We ran r²SCAN+rVV10 on B0.75H0.25 glass (2.187 g/cc) (remark: a learned potential made the glass) and found that its Young's modulus is 286 GPa, its mean coordination is 6.19, its mean bond length is 1.755 Å, its formation energy is 0.147 eV/atom and its pressure is 15 GPa.
When Te80As20 glass is calculated with r²SCAN+rVV10 (remark: a learned potential made the glass), the Young's modulus is 19.2 GPa, the mean coordination is 2.37, the mean bond length is 2.760 Å and the formation energy is 0.125 eV/atom.